DFT results

We ran r²SCAN on Fe7PtN2 (Fm-3m, cubic) and found that its maximum local moment m_max is 3.12 μ_B, its volume magnetization μ0M is 2.04 T, its Fermi-level spin polarization magnitude is 46 % and its FM stabilisation energy against the most favourable competing order is 94 meV per magnetic atom.
We ran r²SCAN on SmFeSi (P4/nmm, tetragonal) (remark: 4f moments left out) and found that its maximum local moment m_max is 2.41 μ_B, its volume magnetization μ0M is 0.00 T, its Fermi-level spin polarization magnitude is 0.00 % and its FM stabilisation energy against the most favourable competing order is -89 meV per magnetic atom. In the lab, SmFeSi (P4/nmm) shows a saturation moment per atom of 0.1 μB (PbFCl type).